crystal	case	method	remark	result
substitutional H on an O site (H_O) in low-density amorphous InGaZnO₄ (5.53 g/cm³)	3 In and 1 Ga in the site's coordination shell, average of 3 such sites, electron chemical potential at the CBM, atomic references ½O₂ and ½H₂	HSE	a learned potential made the glass; not checked against measurements; some of its traps are shallow in r2SCAN, and may ionise in a larger cell	ΔE_f (charge -1) 3.82 eV
one V atom on a free-standing trigonal-prismatic (1H) MoS₂ monolayer missing one S atom from its upper face	at the transition state for crossing the sheet	r2SCAN+rVV10	-	deformation energy, E_def, of the 2D sheet 5.35 eV
oxygen vacancy near the Al₂O₃/Si(001) interface	6.7 Å inside amorphous Al₂O₃ from interface 1 between Al₂O₃ and the upper (001) surface of Si, 3-fold Al-coordinated site	TASK	one site in one model; a metastable level in HSE06; includes a wider rearrangement of the stack; not converged with the cell's size; the same calculation in HSE06 missed its lab check	defect level (+1/0) above E_V of silicon 0.50 eV
bare Cu(111) versus methylated amorphous SiO2 (a model of SiOCH), with 2.8 Si-CH3 and 1.4 OH per nm²	initial uptake of (diisopropylamino)silane after the inhibitor butanethiol (100 Pa; a full layer wherever it stays), precursor at 10 Pa	transition-state theory on rev-vdW-DF2//r2SCAN+rVV10 (no better than guessing on published processes)	this method missed its lab check on sticking probabilities; first steps on ideal surfaces, not a film's selectivity; one patch of a glass that a learned potential made; the slab may have a lower form; this approach missed its lab check on selectivity; uptake on Cu(111) is rough	log10 of the ratio of the uptake rate on Cu(111) to that on SiOCH at 150 °C -38.7; log10 of the ratio of the uptake rate on Cu(111) to that on SiOCH at 250 °C -31.0